Simulation summary

Formula  System  Theory  Result
α-cristobalite SiO<sub>2</sub>(101) with surface densities of 2.4 × 10^14 cm⁻² OSiMe3 and 2.4 × 10^14 cm⁻² OH  etch step (*O)Si(CH3)3 + HF(g) + H2O(g) → (*O)SiF(CH3)2 + CH4(g) + H2O(g) (HF replacing CH3, with H2O as the proton's relay), in-plane supercell area: 1.63 nm2  r2SCAN+rVV10  Si-F distance at the transition state (a bond that the reaction forms) 1.81 Å; O-H distance at the transition state (a bond that the reaction forms) 1.00 Å; C-H distance at the transition state (a bond that the reaction forms) 1.40 Å; F-H distance at the transition state (a bond that the reaction breaks) 1.63 Å; O-H distance at the transition state (a bond that the reaction breaks) 1.23 Å; Si-C distance at the transition state (a bond that the reaction breaks) 2.01 Å
Si(100)-(2×1), with one H on each dimer atom  etch step (*Si)2(*SiH)Si(OH) + HF(g) → (*Si)(*SiH)SiF(OH) + *SiH (HF breaking the Si-Si back bond), 1.18 nm² cell  r2SCAN+rVV10  Si-F distance at the transition state (a bond that the reaction forms) 2.09 Å; Si-H distance at the transition state (a bond that the reaction forms) 1.71 Å; F-H distance at the transition state (a bond that the reaction breaks) 1.32 Å; Si-Si distance at the transition state (a bond that the reaction breaks) 2.69 Å; lower bound on the transition state's imaginary frequency 951 cm-1